Simulation summary

We ran DFT-LDA on the (110) cubic TiC surface (6.1 Å film) and found that its work function is 4.01 eV. Measurements on the (110) surface of TiC (Fm-3m) find a work function of 3.7 eV ((110) face).